DFT results

Calculations on C replacing N in orthorhombic BaSi6N8 (space group Imm2) (4d site at (0, 0.32, 0.14)) with DFT-HSE06 yield a (+/0) level relative to the valence band maximum of 0.17 eV, a donor ionization energy (+/0) of 4.35 eV, an acceptor ionization energy (0/−) of 1.57 eV and a (0/−) level's depth below the conduction band minimum of 2.94 eV.

Calculations on a (100)-oriented surface of tetragonal MnSn4Te5 (space group I4) (SnTe-terminated, with MnTe beneath, from the bulk band edges) with r2SCAN+rVV10 yield a CBM depth below vacuum of 4.03 eV.

With DFT-HSE06, we obtain for a Sb-on-Ga antisite defect in monoclinic InGa2Sb3 (space group Cc) (position 4a, x/a = 0.0, y/b = 0.42, z/c = -0.0) (remark: further charges may be stable) a (2+/+) level relative to the valence band maximum of 0.49 eV and a (2+/+) level's depth below the conduction band minimum of 0.15 eV.

Calculations on a (01-12)-oriented surface of α-NaAsF6 (F-terminated, with 2 F beneath) with DFT-r2SCAN yield an outward relaxation of surface F atoms relative to the slab center of 0.03 Å.

With r2SCAN+rVV10 with HSE06 band edges, we obtain for a Cu vacancy defect in monoclinic AgCuGa2Te2Se2 (space group C2) (Δμ at the growth limit of lowest defect ΔHf) a defect formation energy of the 0 charge state for EF at the valence band edge of 0.34 eV and a defect formation energy of the -1 charge state for EF at the valence band edge of 0.39 eV.

Calculations on a neutral Pb vacancy defect in tetragonal Pb2ZrTiO6 (space group P4mm) (Pb-rich limit) with DFT-r2SCAN yield a ΔEf of 4.48 eV.

Calculations on a (110)-oriented surface of cubic GaTaF6 (space group Fm-3m) (terminated by 2 F, with GaTaF2 beneath, from the bulk band edges) with DFT-HSE06 yield a CBM depth below vacuum of 3.15 eV.

Calculations on a (10-12)-oriented surface of trigonal BiCoSeO6 (space group P-31c) (terminated by 3 O, with O beneath, from the bulk band edges) with r2SCAN+U yield a CBM depth below vacuum of 5.03 eV.

With DFT-r2SCAN, we obtain for a (010)-oriented surface of Ruddlesden–Popper La4Co3O10 (space group P21/c) (terminated by a half layer of O, with O, pattern: 2 of 2 that end so beneath) an isotropic surface stress f (tensile positive) of 1.4 N/m.

Calculations on Cr replacing Ge in monoclinic GeSeS (space group P21/c) (Δμ at the growth limit of lowest defect ΔHf) with r2SCAN+rVV10 with HSE06 band edges yield a formation energy (EF = Eg/2) of 1.50 eV.

With r2SCAN+rVV10 with HSE06 band edges, we obtain for the Se self-interstitial in trigonal Ra2SrSe3 (space group P-3m1) (remark: further charges may be stable) a (2+/0) level relative to the valence band maximum of 0.55 eV, a (2+/0) level's depth below the conduction band minimum of 2.41 eV, a (0/2−) level relative to the valence band maximum of 2.60 eV and a (0/2−) level's depth below the conduction band minimum of 0.36 eV.

Calculations on I vacancy hopping in rock-salt LiI (+1 charge state) with DFT-HSE06 yield a migration barrier for a nearest-neighbor hop of 4.26 Å of 0.56 eV.